At the r²SCAN+U level, BaTi8O16 (space group C2/c) shows an average Bader charge of Ba of 1.73 e, an average Bader charge of Ti of 2.31 e and an average Bader charge of O of -1.26 e.
At the r²SCAN+rVV10 level, CuAu-I-type GaSb$_{0.5}$As$_{0.5}$ shows an average Bader charge of Ga of 0.56 e, an average Bader charge of Sb of -0.40 e and an average Bader charge of As of -0.72 e.
At the DFT (r2SCAN) level, Cu$_{2}$ZnInS$_{4}$ (space group I-42m, tetragonal) shows an average Bader charge of Cu of 0.61 e, an average Bader charge of Zn of 0.94 e, an average Bader charge of In of 1.32 e and an average Bader charge of S of -0.87 e.
According to DFT (r2SCAN), Ta3AuN (space group Cmcm, #63) has an average Bader charge of Ta of 1.15 e, an average Bader charge of Au of -1.55 e and an average Bader charge of N of -1.89 e.
At the r²SCAN+rVV10 level, C$_{15}$H$_{11}$N$_{3}$O$_{6}$ (space group P-1, triclinic) shows an average Bader charge of C of 0.37 e, an average Bader charge of H of 0.25 e, an average Bader charge of O of -0.99 e and an average Bader charge of N of -0.78 e.
According to DFT (r2SCAN), Na3Li2ReO6 (space group C2/m) has an average Bader charge of Na of 0.87 e, an average Bader charge of Li of 0.91 e, an average Bader charge of Re of 3.11 e and an average Bader charge of O of -1.25 e.
At the DFT (r2SCAN) level, Ce$_{2}$CdO$_{2}$Se$_{2}$ (space group P4$_{2}$/nmc, tetragonal) shows an average Bader charge of Ce of 2.03 e, an average Bader charge of Cd of 0.76 e, an average Bader charge of O of -1.32 e and an average Bader charge of Se of -1.09 e.
At the DFT (r2SCAN) level, La3TaN4 (space group Pmn21) shows an average Bader charge of La of 1.56 e, an average Bader charge of Ta of 2.35 e and an average Bader charge of N of -1.76 e.